At the HSE06-D3(BJ)//r2SCAN+rVV10 level, the reaction SiH2I2(g) → SiH2I* + I* (dissociative adsorption; the two halves go to neighbouring atoms of two dimers in one row) at whichever two nearby dimer atoms give the lowest path (bare Si and bare Si) on clean Si(001)-2×1 (2.36 nm² cell) (remark: not checked against measurements; a state with two lone dangling bonds may have a lower, spin-polarized form) shows a ΔE<sub>rxn</sub> from the separated reactants to the product of -3.18 eV.